Calculated properties

Calculations on LaB$_3$O$_6$ (lanthanum metaborate) [P2$_1$] with HSE06 yield a theoretical electronic band gap of 7.19 eV.

Calculations on Mg$_2$ZnO$_3$ [Immm] (temperature: 300) with Boltzmann equation in r²SCAN yield a mean κ$_{lat}$ at T = 300 K obtained by solving the phonon Boltzmann equation with r2SCAN force constants of 17.30 W/m-K, a lowest directional κ$_L$ at 300 K (r2SCAN) of 15.4 W/m-K, a ratio of maximum to minimum directional lattice thermal conductivity at 300 K from the Boltzmann transport equation with the r2SCAN functional of 1.31, an average phonon linewidth-to-frequency ratio at 300 K from the Boltzmann transport equation with r2SCAN of 1.91 % and a relative coherence contribution to the lattice thermal conductivity at 300 K (BTE, r2SCAN) of 3.07 %.

With r²SCAN+U with the gap of HSE06, with independent particles, we obtain for Ag$_2$CuO$_4$ [Pc] an Im(ñ) of the film at 365 nm of 1.90 and a refractive index n of the film at 365 nm of 3.40.

With r2SCAN, we obtain for Mg$_4$SiN$_4$ [Cmcm] a theoretical min. direct gap of 2.70 eV.

Calculations on Zr$_3$Pt$_3$Sb$_4$ [I$\bar{4}$3d] with r2SCAN yield a volume of 21.1 Å³ per atom.

Calculations on Ga6W11Te6S22 [P-6] with r²SCAN+rVV10 yield a formation energy from the elements of -0.69 eV atom⁻¹.

In the lab, WSe2 (P63/mmc) shows a density of 9.2 g/cm³ and a cohesive energy of 5.13 eV per atom (heats of formation). Calculations on 2H-tungsten(IV) selenide with r²SCAN+rVV10 yield a theoretical density of 9.15 g/cm3, an energy relative to the most stable decomposition products of -614 meV atom⁻¹ and a cohesive energy E$_c$ of 5.21 eV atom⁻¹.

With DD-r²SCANH with spin-orbit coupling, we obtain for ordered Rb$_{0.5}$K$_{0.5}$Si$_3$As$_3$ [Cm] a DD-r²SCANH direct–fundamental gap difference E$_g$,dir − E$_g$ of 0.02 eV.

Calculations on In$_5$Se$_2$S$_4$ [C2/m] with PBEsol yield a volume of 23.1 Å³ per atom.

With r2SCAN, we obtain for Cd$_2$ZnO$_3$ [Imm2] a total magnetic moment per atom of 0.00 μ_B/atom.

Calculations on Li$_2$RhH$_3$ [Immm] with r2SCAN yield a theoretical density of 4.28 g/cm3, an energy relative to the most stable decomposition products of 4 meV atom⁻¹, a cohesive energy E$_c$ of 3.05 eV atom⁻¹ and a total density of states (TDOS) at E$_F$ of 0.13 per eV per atom.

With r2SCAN, we obtain for ScGaO$_3$ [Pbcn] a theoretical density of 4.69 g/cm3 and a cohesive energy E$_c$ of 6.01 eV atom⁻¹.